First-principles data

With DD-RSH-CAM, we obtain for I incorporated on the Ge sublattice in zincblende GeSi a shortest I–Si bond length, q = +2 of 2.70 Å, a Δr(I) from the lattice site, q = +2 of 0.04 Å, a shortest I–Si bond length, q = +1 of 2.71 Å, a Δr(I) from the lattice site, q = +1 of 0.11 Å, a shortest I–Si bond length, q = 0 of 2.68 Å and a Δr(I) from the lattice site, q = 0 of 0.18 Å. Calculations on substitutional I in diamond cubic Si (Fd$\bar{3}$m) with HSE06 yield a shortest I–Si bond length, q = +2 of 2.70 Å, a Δr(I) from the lattice site, q = +2 of 0.04 Å, a shortest I–Si bond length, q = +1 of 2.70 Å, a Δr(I) from the lattice site, q = +1 of 0.04 Å, a shortest I–Si bond length, q = 0 of 2.68 Å and a Δr(I) from the lattice site, q = 0 of 0.41 Å.